Compound  Space group  Case  Method  Result
aluminum  Fm-3m  foreign In atom on the (111) crystal face, unreconstructed vicinal (332) surface, close-packed B-type steps (triangular microfacet), terrace width 13.1 Å, In adatom in an fcc hollow site on the terrace, one per 8.5 Å of step length  PBEsol  height above the unrelaxed terrace 2.40 Å; shortest In-Al distance 2.91 Å
iridium  Fm-3m  H adatom on the (111) surface, H* in the middle of the terrace (CN = 1 to terrace Ir), one adsorbate per 8.1 Å step length, non-reconstructed (332) vicinal slab, 12.5 Å terraces, close-packed B-step with a triangular microfacet  PBEsol  height above the unrelaxed terrace 1.60 Å; shortest H-Ir distance 1.60 Å
copper  Fm-3m  Si adatom on the (111) surface, stepped (557) face without reconstruction, close-packed A ledges with square microfacets, 12.4 Å terrace width, one Si adatom per 7.6 Å of ledge, occupying an fcc hollow midway between ledges and binding 3 terrace Cu atoms  PBEsol  height above the unrelaxed terrace 1.66 Å; shortest Si-Cu distance 2.27 Å